Computed values

crystal	space group	system	theory	remark	result	experiment
PbTi2SnO6	No. 123	at 3 GPa	DFT-r2SCAN	-	hole mass (harmonic mean over directions) 0.420 m_e	-
zinc-blende SiGe	F-43m	-	optB86b-vdW	-	hole mass (harmonic mean over directions) 0.143 m_e	-
In3GaTe2Se2	-	sheet, +2% uniaxial strain in its plane, at right angles to a shortest lattice vector	DFT-PBE	-	hole mass (harmonic mean over directions) 0.236 m_e	-
SnSi7Ge8	No. 8	+1.2% biaxial strain in the (100) plane	DFT (LDA)	doubtful: the gap is so narrow that the bands may be inverted	hole mass (harmonic mean over directions) 0.097 m_e	-
LiGaMo2O8	No. 2	-3.6% biaxial strain in the (010) plane, other dimensions held	r2SCAN+SOC	-	hole mass (harmonic mean over directions) 4.743 m_e	-
GeSi15	No. 156	+2.4% shear strain between [0001] and [11-20]	GFN1-xTB (tight binding)	doubtful: the gap is so narrow that the bands may be inverted	hole mass (harmonic mean over directions) 0.372 m_e	-
Hf3Si3N8	No. 146	-	GLLB-SC	-	hole mass (harmonic mean over directions) 1.837 m_e	-
rock-salt silver bromide	No. 225	-	DFT-PBEsol	-	hole mass (harmonic mean over directions) 0.494 m_e	hole mass 0.79 m_e (single crystal, polaron mass; one of two values from band anisotropy, cyclotron resonance)
phenacite-type germanium nitride	-	+1.2% biaxial strain in the (0001) plane	WC	doubtful	hole mass (harmonic mean over directions) 3.428 m_e	-
SnSiO4	No. 31	-	PBE+D3	-	hole mass (harmonic mean over directions) 1.623 m_e	-
YSc2AlN4	No. 8	-1.5% biaxial strain in the (100) plane	DFT (LDA)	doubtful: the gap is so narrow that the bands may be inverted	hole mass (harmonic mean over directions) 0.526 m_e	-
ScInN2	No. 123	-	DFT (LDA)	doubtful	hole mass (harmonic mean over directions) 0.544 m_e	-
TaNbO5	No. 6	-2.25% uniaxial strain along [100], other dimensions held	DFT-PBEsol	doubtful	hole mass (harmonic mean over directions) 2.121 m_e	-
K2GeAs2	No. 72	-	DFT-PBEsol	-	hole mass (harmonic mean over directions) 0.932 m_e	-
ScH2F	No. 123	-	optB88-vdW	-	hole mass (harmonic mean over directions) 0.671 m_e	-
Hf3S4Se2	-	two-dimensional crystal, -0.75% biaxial strain in its plane	DFT-PBE	-	hole mass (harmonic mean over directions) 0.217 m_e; energy relative to the unstrained cell 1.710 meV/atom; mean in-plane stress, positive in tension -0.705 N/m	-
CdZnSn4O10	No. 38	on the lattice of MgZnSn4O10	DFT-PBEsol	doubtful	hole mass (harmonic mean over directions) 1.206 m_e	-
rhombohedral sodium niobate	No. 161	+0.75% uniaxial strain along [0001]	DFT-PBE	doubtful	hole mass (harmonic mean over directions) 2.845 m_e	-
Mg2SnGeO6	R3	-	DFT-PBE	doubtful	hole mass (harmonic mean over directions) 1.957 m_e	-
AlTaO4	P-4m2	-	DFT-r2SCAN	doubtful	hole mass (harmonic mean over directions) 1.054 m_e	-
AgCu3O2	No. 166	-	vdW-DF-cx	-	hole mass (harmonic mean over directions) 0.538 m_e; elastic constant C11 112.6 GPa; elastic constant C12 82.47 GPa; elastic constant C13 94.24 GPa; elastic constant C33 121.2 GPa	-
In2GaAl3N6	P3m1	-	DFT-PBE	-	hole mass (harmonic mean over directions) 0.663 m_e	-
GeHf3O8	No. 10	-	DFT-PBEsol	-	hole mass (harmonic mean over directions) 1.884 m_e	-
Sb4AlGaN6	No. 8	-	DFT-PBE	doubtful	hole mass (harmonic mean over directions) 1.755 m_e	-
matlockite (PbFCl)	-	at 2 GPa	GLLB-SC	-	hole mass (harmonic mean over directions) 0.916 m_e	-
BaAl2HfO6	No. 123	-	revTPSS	doubtful	hole mass (harmonic mean over directions) 1.858 m_e	-
Cd3ZnTe4	No. 8	+1.5% biaxial strain in the (001) plane	GLLB-SC	-	hole mass (harmonic mean over directions) 0.260 m_e	-
BaSrHfZrO6	No. 10	at 8 GPa	DFT-r2SCAN	-	hole mass (harmonic mean over directions) 1.241 m_e	-
YInAlN3	Imm2	-	DFT-PBE	-	hole mass (harmonic mean over directions) 0.425 m_e	-
Sc2In3YN6	No. 8	-	PW91	doubtful	hole mass (harmonic mean over directions) 0.836 m_e	-
cubic cesium calcium bromide	-	-	DFT-PBE	doubtful	hole mass (harmonic mean over directions) 1.443 m_e	-
calcium hydride bromide	-	two-dimensional crystal	DFT-PBE	-	hole mass (harmonic mean over directions) 2.608 m_e	-